Computed values

At the ωB97M-V//r²SCAN+rVV10 level, the TiBr₄ adsorption complex on OH-covered amorphous SiO₂, with 4.1 OH groups/nm² (associative (non-dissociative) adsorption at 0.69 nm⁻²) (remark: the same calculation in r2SCAN+rVV10 missed its lab check; one small patch, and a learned potential made the glass; the surface is metastable, as it has a lower form) shows a ΔE_ads (negative means binding) of -0.77 eV.
At the rev-vdW-DF2//r²SCAN+rVV10 level, atomic O adsorbed on amorphous Al2O3 with 7.2 F per nm² (adsorbate loading of 0.90 per nm²) (remark: not checked against measurements; one small patch, and a learned potential made the glass; the surface is metastable, as it has a lower form; a bond of the surface opens) shows a ΔE_ads (negative means binding) of -2.48 eV and an adsorption energy relative to ½ O₂ of 0.61 eV.
According to r²SCAN+rVV10, CO on fluorinated monoclinic HfO₂(1̄11) with 18.3 F/nm² (associative (non-dissociative) adsorption at 0.76 nm⁻²) (remark: not checked against measurements; the surface is metastable, as it has a lower form) has a ΔE_ads (negative means binding) of -0.40 eV.
According to RPBE-D3//r²SCAN+rVV10, pyridine adsorbed on Si(111), with one CH3 on each top Si atom (coverage 0.87 per nm², intact) (remark: not checked against measurements) has a ΔE_ads (negative means binding) of -0.31 eV.
At the ωB97M-V//r²SCAN+rVV10 level, trifluoroacetylacetone (enol) adsorbed on hydroxylated anatase TiO2(001), with 4.7 terminal OH per nm² (associative (non-dissociative) adsorption at 0.78 nm⁻²) (remark: not checked against measurements; the real surface's reconstruction is left out) shows a ΔE_ads (negative means binding) of -0.94 eV.